First-principles data

| formula | symmetry | system | method | remark | E_surf [J/m2] |
|---|---|---|---|---|---|
| SrNiH6(11-20) surface | R-3m, #166 | 11.6 Å film | BEEF-vdW | doubtful: it includes the strain energy of another functional's geometry | 0.63 |
| NbCuSn(010) surface | Pnma, #62 | 7.8 Å film | r2SCAN+SOC | doubtful: it includes the strain energy of another functional's geometry | 1.71 |
| Cu5In(100) surface | Cmmm, #65 | 7.6 Å film | PBEsol | - | 1.46 |
| Fe2PdNi(100) surface | I4/mmm, #139 | 5.4 Å film | rMS-RPBEl | doubtful: it includes the strain energy of another functional's geometry | 2.16 |
| CrB-type YGe | Cmcm | (100) surface, 10.6 Å film | PBEsol+D3(BJ) | - | 2.15 |
| FeCo3Ge(010) surface | Cmcm, #63 | 14.1 Å film | PBEsol | - | 2.83 |
| Li3ClI2(100) surface | Imm2, #44 | 4.3 Å film | PBEsol | - | 0.14 |
| Pd5Sn(110) surface | Cmme, #67 | 6.8 Å film | r2SCAN | - | 1.36 |